{"formula": "shorted MIM capacitor with a wurtzite Al0.86B0.14N(0001) dielectric and Cu(111) electrodes", "case": "t = 8 cation planes, ordered alloy with the scarcer cation in zigzag chains, fcc Cu with in-plane lattice set to the film's, abrupt interfaces, single ferroelectric domain, interface that P points away from", "xc": "r²SCAN+rVV10", "remark": "not checked against measurements; the electrode is strained by up to 6.1%", "area-normalised count of contacts from film nitrogen to electrode copper [per nm²]": 16.1, "shortest N(film)–Cu(electrode) distance [Å]": 1.97, "mean contact distance between the film's nitrogen and the electrode's copper atoms [Å]": 2.08, "area-normalised count of contacts from film aluminum to electrode copper [per nm²]": 19.7, "shortest Al(film)–Cu(electrode) distance [Å]": 2.56, "mean contact distance between the film's aluminum and the electrode's copper atoms [Å]": 2.79}